DFT results

Q: What does r2SCAN give for Nb6MoSn (space group Pm-3, no. 200)?
A: The interband ε2 (3 eV) is 18 and the interband ε2 (5 eV) is 10.

Task: estimate the r2SCAN result for TaRu5 (space group P-62m, no. 189).
Answer: interband ε2 (3 eV) 22 and interband ε2 (5 eV) 13

Q: What does r2SCAN give for LaNiCu (space group P-6m2)?
A: The interband ε2 (0.5 eV) is 51, the interband ε2 (0.75 eV) is 43, the interband ε2 (1 eV) is 31, the interband ε2 (1.25 eV) is 29, the interband ε2 (1.5 eV) is 30 and the interband ε2 (2 eV) is 22.

Task: estimate the r2SCAN result for Ni3AuZn2 (space group P4/mmm).
Answer: interband ε2 (3 eV) 7.7 and interband ε2 (5 eV) 6.3

Q: What does r²SCAN+rVV10 give for GaZr2Te4 (space group C2/m, no. 12)?
A: The interband ε2 (3 eV) is 8.2 and the interband ε2 (5 eV) is 9.8.

Q: What does r2SCAN give for Y4AuO7 (space group C2/m, no. 12)?
A: The interband ε2 (0.5 eV) is 0.00, the interband ε2 (0.75 eV) is 0.00, the interband ε2 (1 eV) is 0.00, the interband ε2 (1.25 eV) is 0.00, the interband ε2 (1.5 eV) is 0.00 and the interband ε2 (2 eV) is 0.00.

Task: estimate the r2SCAN result for LaYNi4Sn2 (space group P-6m2, no. 187).
Answer: interband ε2 (3 eV) 7.8 and interband ε2 (5 eV) 8.5

Q: What does r2SCAN give for ScNiZn2 (space group F-43m, no. 216)?
A: The interband ε2 (0.5 eV) is 65, the interband ε2 (0.75 eV) is 36, the interband ε2 (1 eV) is 41, the interband ε2 (1.25 eV) is 25, the interband ε2 (1.5 eV) is 16 and the interband ε2 (2 eV) is 12.

Q: What does r2SCAN give for ScMg5In6 (space group Immm, no. 71)?
A: The interband ε2 (3 eV) is 14 and the interband ε2 (5 eV) is 2.4.

Q: What does r2SCAN give for SrNiGe2Si (space group I4mm, no. 107)?
A: The interband ε2 (3 eV) is 19 and the interband ε2 (5 eV) is 9.3.

Task: estimate the r2SCAN result for ZrTaC2 (space group P4/mmm, no. 123).
Answer: interband ε2 (0.5 eV) 14, interband ε2 (0.75 eV) 11, interband ε2 (1 eV) 7.7, interband ε2 (1.25 eV) 5.5, interband ε2 (1.5 eV) 4.8 and interband ε2 (2 eV) 4.9

Q: What does r2SCAN give for Sr2Au2Ga (space group C2/m, no. 12)?
A: The interband ε2 (3 eV) is 8.4 and the interband ε2 (5 eV) is 4.9.

Q: What does r²SCAN+rVV10 give for CdSnSb2 (space group I-42d, no. 122)?
A: The interband ε2 (3 eV) is 15 and the interband ε2 (5 eV) is 8.2.

Task: estimate the r2SCAN result for BaPtSi3 (space group I4mm, no. 107).
Answer: interband ε2 (0.5 eV) 57, interband ε2 (0.75 eV) 38, interband ε2 (1 eV) 33, interband ε2 (1.25 eV) 28, interband ε2 (1.5 eV) 19 and interband ε2 (2 eV) 11

Q: What does r2SCAN give for YHfIr (space group Pnma, no. 62)?
A: The interband ε2 (3 eV) is 14 and the interband ε2 (5 eV) is 12.

Q: What does r2SCAN give for TaRh2Cu (space group Fm-3m)?
A: The interband ε2 (0.5 eV) is 37, the interband ε2 (0.75 eV) is 44, the interband ε2 (1 eV) is 49, the interband ε2 (1.25 eV) is 44, the interband ε2 (1.5 eV) is 36 and the interband ε2 (2 eV) is 12.

Q: What does r2SCAN give for Pd3Cu2Zn (space group P4/mmm, no. 123)?
A: The interband ε2 (3 eV) is 9.6 and the interband ε2 (5 eV) is 5.3.

Task: estimate the r2SCAN result for MnRh4Ir (space group Cmmm, no. 65).
Answer: interband ε2 (3 eV) 22 and interband ε2 (5 eV) 4.9

Task: estimate the r2SCAN result for CaAg6Al6 (space group Immm, no. 71).
Answer: interband ε2 (0.5 eV) 91, interband ε2 (0.75 eV) 73, interband ε2 (1 eV) 60, interband ε2 (1.25 eV) 41, interband ε2 (1.5 eV) 33 and interband ε2 (2 eV) 21

Task: estimate the r2SCAN result for HfZrZn3 (space group Cmcm, no. 63).
Answer: interband ε2 (3 eV) 9.4 and interband ε2 (5 eV) 12

Q: What does r2SCAN give for CaCuZnAl (space group R3m, no. 160)?
A: The interband ε2 (3 eV) is 6.2 and the interband ε2 (5 eV) is 5.8.

Q: What does r2SCAN give for Ba2ScInO6 (space group Fm-3m, no. 225)?
A: The interband ε2 (3 eV) is 0.11 and the interband ε2 (5 eV) is 0.02.

Q: What does r²SCAN+rVV10 give for Y8BTe4S3 (space group R-3m, no. 166)?
A: The interband ε2 (3 eV) is 5.1 and the interband ε2 (5 eV) is 8.4.

Task: estimate the r2SCAN result for Mg4PdAg3 (space group P4/mmm).
Answer: interband ε2 (0.5 eV) 74, interband ε2 (0.75 eV) 28, interband ε2 (1 eV) 11, interband ε2 (1.25 eV) 5.8, interband ε2 (1.5 eV) 5.2 and interband ε2 (2 eV) 10